Simulation summary

With r2SCAN shifted to the HSE06 gap, we obtain for DySnF7 (P2_1) a n (λ = 589 nm, E at 18° to a) of 1.45, a refractive index at 589 nm for light polarized along b of 1.46 and a n at 589 nm along the indicatrix axis 30° from the crystallographic c axis of 1.47.
Calculations on Y2Br3 (C2/m) with r2SCAN+rVV10 yield an E_f of -1.76 eV atom⁻¹.
With r2SCAN+rVV10, we obtain for C19H14FeNO3Re (P-1) an iron 3d occupation number per atom of 6.7, a mean energy of the filled iron 3d states measured from the valence band edge of -0.60 eV, a carbon 2p occupation number per atom of 2.7, a mean energy of the filled carbon 2p states measured from the valence band edge of -5.69 eV, an oxygen 2p occupation number per atom of 4.5 and a mean energy of the filled oxygen 2p states measured from the valence band edge of -6.84 eV.
With r²SCAN, we obtain for Y4MgZn2Al (R-3m) a minimum yttrium–aluminum bond distance d_min of 3.06 Å, a minimum yttrium–zinc bond distance d_min of 3.07 Å and a minimum yttrium–magnesium bond distance d_min of 3.18 Å.